Computed values

AM05 run on monoclinic Zr2Mo3Si4 (P2_1/c), (010)-oriented surface, 10.1-Å-thick slab finished: work function φ = 3.36 eV
r²SCAN run on Ba3Al2GeSi, (100)-oriented slab, slab thickness of about 11 Å, indexed in the ordered cell, Al atoms nearest the surface replaced with Cd finished: work function φ = 2.88 eV
GGA-PBEsol run on hexagonal Y3IrPd2Al3 (P-62m), (10-10)-oriented surface, 18.1-Å-thick slab finished: work function φ = 3.09 eV
GGA-PBEsol run on monoclinic Hf2ZrTiN4 (C2/m), (010)-oriented surface, 6.3-Å-thick slab finished: work function φ = 3.26 eV
r2SCAN+SOC run on tetragonal ScNbGe (P4/nmm), (001)-oriented surface, 22.1-Å-thick slab finished: work function φ = 2.60 eV
DFT-LDA run on triclinic PdAg2GaF6 (P-1), (110)-oriented surface, 6.5-Å-thick slab finished: work function φ = 6.95 eV
GGA-PBEsol run on monoclinic Zr3Cr2N5 (C2/m), (100)-oriented surface, 17.5-Å-thick slab finished: work function φ = 4.48 eV
DFT-LDA run on orthorhombic ScTeSe (Cmcm), (010)-oriented surface, 21.7-Å-thick slab finished: work function φ = 6.32 eV